Formula  Symmetry  Case  Functional  Remark  WF [eV]  experimental value
B2 ScAg (1 1 0)  -  14.4 Å thick  r2SCAN  -  3.68  -
La3FeAl3Si2  P-62m  (10-10) surface, 6.1 Å film  r2SCAN+rVV10  -  2.83  -
Rb (0 0 1)  I4/mmm  10.7 Å thick  HISS  -  2.12  Rb (phase not stated): work function = 2.16 eV (polycrystal, averaged literature data)
Y3NiSn5 (10-10)  P-62m  6.6 Å thick  r2SCAN+rVV10  -  3.25  -
CrNbCN (11-20)  R3m  4.6 Å thick  HSE06  doubtful  3.97  -
La3Te2S (10-10)  P-3m1  11.2 Å thick  PBEsol  -  3.19  -
LaCo2 (11-20)  P6/mmm  5.8 Å thick  HSE06  doubtful  2.84  -
LiMoOsAl (1 1 0)  F-43m  6.4 Å thick  HSE06  -  4.08  -
Cu2Si (10-10)  P-62m  21.9 Å thick  r2SCAN  -  4.74  -
CoAu2CuSn4  P3m1  (11-20) surface, 10.3 Å film  MS1  -  4.49  -
NiAu5 (1 0 0)  C2/m  8.7 Å thick  HSE06  -  4.92  -
CuSe2  -  (10-10) thin film, approximately 10 Å thick  HSE06  -  5.37  -